Relaxed structures from a DFT study of OH adsorbed on Mo(321) precovered with 6.3 I per nm²

They can include metastable forms and reference structures, such as a clean host or a free molecule. Learned potentials proposed many of the starting structures, and made any amorphous part.

A slab (HI7Mo66O), relaxed in rev-vdW-DF2 with the first 30 atoms held:
75
Lattice="9.9571 0 0 -1.9914 11.1768 0 0 0 25" pbc="T T F"
Mo 0 0 6
Mo 7.966 1.863 6
Mo 5.974 3.726 6
Mo 3.983 5.588 6
Mo 1.991 7.451 6
Mo 0 9.314 6
Mo 2.987 0.532 6.841
Mo 0.996 2.395 6.841
Mo 8.961 4.258 6.841
Mo 6.97 6.121 6.841
Mo 4.978 7.983 6.841
Mo 2.987 9.846 6.841
Mo 5.974 1.065 7.683
Mo 3.983 2.927 7.683
Mo 1.991 4.79 7.683
Mo 0 6.653 7.683
Mo 7.966 8.516 7.683
Mo 5.974 10.379 7.683
Mo 8.961 1.597 8.525
Mo 6.97 3.46 8.525
Mo 4.978 5.322 8.525
Mo 2.987 7.185 8.525
Mo 0.996 9.048 8.525
Mo -0.996 10.911 8.525
Mo 3.983 0.266 9.366
Mo 1.991 2.129 9.366
Mo 0 3.992 9.366
Mo 7.966 5.854 9.366
Mo 5.974 7.717 9.366
Mo 3.983 9.58 9.366
Mo 6.985 0.8 10.23
Mo 4.993 2.662 10.209
Mo 3.012 4.535 10.211
Mo 1.03 6.392 10.208
Mo -0.989 8.259 10.211
Mo 6.981 10.104 10.223
Mo 0.039 1.304 11.043
Mo 2.037 8.769 11.044
Mo 8.003 3.166 11.057
Mo 6.026 5.028 11.077
Mo 4.044 6.913 11.066
Mo 0.025 10.633 11.069
Mo 2.997 1.876 11.865
Mo 1.039 3.726 11.882
Mo -0.976 5.571 11.866
Mo 7.006 7.446 11.901
Mo 4.999 9.329 11.918
Mo 2.977 11.17 11.882
Mo 4.032 4.216 12.743
Mo 2.005 6.078 12.72
Mo 0.03 7.925 12.709
Mo 7.94 0.447 12.751
Mo 5.967 2.296 12.789
Mo 7.963 9.799 12.802
Mo 8.988 2.882 13.436
Mo 0.948 1.143 13.481
Mo 7.051 4.866 13.502
Mo 4.973 6.722 13.501
Mo 2.991 8.546 13.466
Mo 1.011 10.439 13.46
Mo 3.894 1.562 14.286
Mo 1.967 3.457 14.321
Mo 0.034 5.371 14.293
Mo 7.98 7.073 14.296
Mo 5.948 9.015 14.421
Mo 3.924 10.879 14.428
I 7.106 2.806 15.479
I 1.066 7.926 15.488
I 4.053 4.993 15.565
I -1.683 10.71 15.615
O 4.96 9.974 15.967
I 0.608 4.047 16.746
H 5.414 10.48 16.667
I 4.254 0.495 16.793
I 6.917 7.37 16.804

A slab (HI7Mo66O), relaxed in rev-vdW-DF2 with the first 30 atoms held:
75
Lattice="9.9571 0 0 -1.9914 11.1768 0 0 0 25" pbc="T T F"
Mo 0 0 6
Mo 7.966 1.863 6
Mo 5.974 3.726 6
Mo 3.983 5.588 6
Mo 1.991 7.451 6
Mo 0 9.314 6
Mo 2.987 0.532 6.841
Mo 0.996 2.395 6.841
Mo 8.961 4.258 6.841
Mo 6.97 6.121 6.841
Mo 4.978 7.983 6.841
Mo 2.987 9.846 6.841
Mo 5.974 1.065 7.683
Mo 3.983 2.927 7.683
Mo 1.991 4.79 7.683
Mo 0 6.653 7.683
Mo 7.966 8.516 7.683
Mo 5.974 10.379 7.683
Mo 8.961 1.597 8.525
Mo 6.97 3.46 8.525
Mo 4.978 5.322 8.525
Mo 2.987 7.185 8.525
Mo 0.996 9.048 8.525
Mo -0.996 10.911 8.525
Mo 3.983 0.266 9.366
Mo 1.991 2.129 9.366
Mo 0 3.992 9.366
Mo 7.966 5.854 9.366
Mo 5.974 7.717 9.366
Mo 3.983 9.58 9.366
Mo 6.984 0.805 10.227
Mo 4.99 2.646 10.203
Mo 3.001 4.528 10.237
Mo 1.02 6.386 10.205
Mo -0.967 8.245 10.213
Mo 6.982 10.107 10.189
Mo 4.021 6.905 11.043
Mo 0.045 10.632 11.039
Mo 0.036 1.323 11.078
Mo 7.991 3.17 11.072
Mo 6.016 5.013 11.071
Mo 2.047 8.765 11.062
Mo 3.012 1.843 11.898
Mo 1.011 3.728 11.883
Mo -0.98 5.536 11.901
Mo 6.989 7.447 11.865
Mo 5.02 9.304 11.906
Mo 3.005 11.162 11.877
Mo 8.001 0.455 12.728
Mo 4.003 4.208 12.726
Mo 0.067 7.94 12.669
Mo 7.96 9.818 12.721
Mo 5.944 2.314 12.823
Mo 2.035 6.071 12.787
Mo 5.052 6.672 13.444
Mo 0.984 1.109 13.46
Mo 6.973 4.842 13.509
Mo 3.008 8.529 13.502
Mo 0.996 10.37 13.512
Mo 8.958 2.889 13.597
Mo 8.045 7.124 14.2
Mo 3.924 1.586 14.317
Mo 1.932 3.385 14.3
Mo -0.027 5.392 14.328
Mo 3.977 10.812 14.322
Mo 5.957 9.077 14.379
O 7.014 3.048 14.579
I -1.13 9.534 15.439
H 6.766 2.841 15.504
I 1.998 6.897 15.645
I 6.012 6.709 16.167
I -0.114 3.414 16.375
I 3.893 3.448 16.397
I 2.001 10.844 16.366
I 5.656 10.904 16.587

A slab (HI7Mo66O), relaxed in rev-vdW-DF2 with the first 30 atoms held:
75
Lattice="9.9571 0 0 -1.9914 11.1768 0 0 0 25" pbc="T T F"
Mo 0 0 6
Mo 7.966 1.863 6
Mo 5.974 3.726 6
Mo 3.983 5.588 6
Mo 1.991 7.451 6
Mo 0 9.314 6
Mo 2.987 0.532 6.841
Mo 0.996 2.395 6.841
Mo 8.961 4.258 6.841
Mo 6.97 6.121 6.841
Mo 4.978 7.983 6.841
Mo 2.987 9.846 6.841
Mo 5.974 1.065 7.683
Mo 3.983 2.927 7.683
Mo 1.991 4.79 7.683
Mo 0 6.653 7.683
Mo 7.966 8.516 7.683
Mo 5.974 10.379 7.683
Mo 8.961 1.597 8.525
Mo 6.97 3.46 8.525
Mo 4.978 5.322 8.525
Mo 2.987 7.185 8.525
Mo 0.996 9.048 8.525
Mo -0.996 10.911 8.525
Mo 3.983 0.266 9.366
Mo 1.991 2.129 9.366
Mo 0 3.992 9.366
Mo 7.966 5.854 9.366
Mo 5.974 7.717 9.366
Mo 3.983 9.58 9.366
Mo 6.983 0.785 10.198
Mo 4.992 2.664 10.227
Mo 2.995 4.524 10.206
Mo 1.013 6.398 10.243
Mo -0.965 8.248 10.209
Mo 6.994 10.115 10.212
Mo 0.04 1.326 11.06
Mo 8.013 3.172 11.056
Mo 6.003 5.038 11.054
Mo 4.017 6.879 11.076
Mo 2.034 8.771 11.059
Mo 0.052 10.632 11.052
Mo 5.008 0.007 11.906
Mo 2.991 1.865 11.874
Mo 1.002 3.737 11.927
Mo -0.976 5.6 11.881
Mo 6.988 7.427 11.871
Mo 5.002 9.282 11.877
Mo 7.957 0.48 12.742
Mo 5.985 2.339 12.709
Mo 8.002 9.793 12.668
Mo 3.943 4.18 12.786
Mo 2.003 6.083 12.761
Mo 0.034 7.952 12.794
Mo 6.968 4.749 13.437
Mo 0.989 1.09 13.463
Mo 8.951 3.012 13.52
Mo 5.017 6.693 13.51
Mo 3.045 8.544 13.476
Mo 0.988 10.451 13.484
Mo 6.009 8.996 14.227
Mo 7.974 7.236 14.326
Mo 3.984 10.902 14.327
Mo 3.929 1.542 14.392
Mo 1.984 3.461 14.377
Mo -0.153 5.294 14.362
I 5.046 4.604 15.422
I 8.778 0.951 15.471
I -0.183 9.068 15.619
O 5.362 0.991 15.835
I 1.771 5.522 16.33
I 4.048 8.762 16.293
H 5.024 0.655 16.687
I 2.356 1.815 16.741
I 8.153 5.864 16.768

A slab (HI7Mo66O), relaxed in rev-vdW-DF2 with the first 30 atoms held:
75
Lattice="9.9571 0 0 -1.9914 11.1768 0 0 0 25" pbc="T T F"
Mo 0 0 6
Mo 7.966 1.863 6
Mo 5.974 3.726 6
Mo 3.983 5.588 6
Mo 1.991 7.451 6
Mo 0 9.314 6
Mo 2.987 0.532 6.841
Mo 0.996 2.395 6.841
Mo 8.961 4.258 6.841
Mo 6.97 6.121 6.841
Mo 4.978 7.983 6.841
Mo 2.987 9.846 6.841
Mo 5.974 1.065 7.683
Mo 3.983 2.927 7.683
Mo 1.991 4.79 7.683
Mo 0 6.653 7.683
Mo 7.966 8.516 7.683
Mo 5.974 10.379 7.683
Mo 8.961 1.597 8.525
Mo 6.97 3.46 8.525
Mo 4.978 5.322 8.525
Mo 2.987 7.185 8.525
Mo 0.996 9.048 8.525
Mo -0.996 10.911 8.525
Mo 3.983 0.266 9.366
Mo 1.991 2.129 9.366
Mo 0 3.992 9.366
Mo 7.966 5.854 9.366
Mo 5.974 7.717 9.366
Mo 3.983 9.58 9.366
Mo 6.986 0.781 10.194
Mo 4.994 2.664 10.213
Mo 2.99 4.538 10.224
Mo 1.017 6.398 10.218
Mo -0.963 8.251 10.226
Mo 7.008 10.096 10.224
Mo 0.041 1.319 11.047
Mo 6.004 5.038 11.028
Mo 8.007 3.173 11.056
Mo 4.012 6.884 11.066
Mo 2.038 8.763 11.087
Mo 0.057 10.631 11.064
Mo 5 0.008 11.905
Mo 2.996 1.866 11.852
Mo 1.002 3.74 11.909
Mo -0.968 5.578 11.889
Mo 6.974 7.419 11.896
Mo 4.987 9.28 11.897
Mo 7.966 0.488 12.722
Mo 5.987 2.383 12.684
Mo 7.968 9.786 12.724
Mo 4.005 4.197 12.757
Mo 2.044 6.101 12.844
Mo 0.08 7.954 12.755
Mo 0.994 1.073 13.449
Mo 8.97 2.911 13.502
Mo 6.944 4.711 13.49
Mo 5.059 6.587 13.491
Mo 3.09 8.568 13.51
Mo 0.987 10.467 13.507
Mo 2.037 3.429 14.292
Mo -0.216 5.316 14.316
Mo 8.014 7.145 14.254
Mo 5.912 9.083 14.297
Mo 3.978 11.004 14.305
Mo 3.904 1.611 14.368
I 8.997 0.261 15.481
I -0.181 8.876 15.61
O 5.48 1.296 15.71
I 2.124 5.819 15.738
I 8.094 3.807 16.062
I 6.093 6.941 16.254
I 3.452 9.3 16.447
H 5.212 1.012 16.607
I 2.43 2.038 16.758

A slab (HI7Mo66O), relaxed in rev-vdW-DF2 with the first 30 atoms held:
75
Lattice="9.9571 0 0 -1.9914 11.1768 0 0 0 25" pbc="T T F"
Mo 0 0 6
Mo 7.966 1.863 6
Mo 5.974 3.726 6
Mo 3.983 5.588 6
Mo 1.991 7.451 6
Mo 0 9.314 6
Mo 2.987 0.532 6.841
Mo 0.996 2.395 6.841
Mo 8.961 4.258 6.841
Mo 6.97 6.121 6.841
Mo 4.978 7.983 6.841
Mo 2.987 9.846 6.841
Mo 5.974 1.065 7.683
Mo 3.983 2.927 7.683
Mo 1.991 4.79 7.683
Mo 0 6.653 7.683
Mo 7.966 8.516 7.683
Mo 5.974 10.379 7.683
Mo 8.961 1.597 8.525
Mo 6.97 3.46 8.525
Mo 4.978 5.322 8.525
Mo 2.987 7.185 8.525
Mo 0.996 9.048 8.525
Mo -0.996 10.911 8.525
Mo 3.983 0.266 9.366
Mo 1.991 2.129 9.366
Mo 0 3.992 9.366
Mo 7.966 5.854 9.366
Mo 5.974 7.717 9.366
Mo 3.983 9.58 9.366
Mo 6.993 0.8 10.227
Mo 4.988 2.656 10.226
Mo 3.006 4.509 10.211
Mo 1.023 6.385 10.216
Mo -0.978 8.245 10.21
Mo 6.984 10.118 10.205
Mo 4.042 6.899 11.034
Mo 2.036 8.767 11.039
Mo 0.035 10.619 11.048
Mo 0.043 1.317 11.064
Mo 8.007 3.166 11.056
Mo 6.019 5.027 11.078
Mo 2.999 1.847 11.942
Mo 1.022 3.724 11.874
Mo -0.981 5.562 11.907
Mo 7.004 7.456 11.884
Mo 5.039 9.311 11.873
Mo 2.978 11.157 11.909
Mo 2.032 6.068 12.699
Mo 0.034 7.936 12.736
Mo 8.027 9.815 12.732
Mo 7.97 0.468 12.76
Mo 5.97 2.3 12.789
Mo 4.023 4.225 12.778
Mo 3.014 8.44 13.434
Mo 0.964 1.113 13.49
Mo 8.941 2.885 13.483
Mo 7.023 4.841 13.464
Mo 4.993 6.722 13.478
Mo 1.052 10.386 13.513
Mo 3.823 1.601 14.337
Mo 1.938 3.531 14.348
Mo 0.031 5.271 14.283
Mo 7.906 7.226 14.293
Mo 5.96 9.016 14.337
Mo 3.983 10.791 14.329
O 2.05 10.993 15.409
I 7.092 2.071 15.509
I 1.306 7.573 15.486
I 4.269 5.037 15.56
I -1.688 10.283 15.56
H 1.828 10.861 16.353
I 8.242 5.641 16.585
I 2.31 2.232 16.823
I 4.701 9.404 16.799
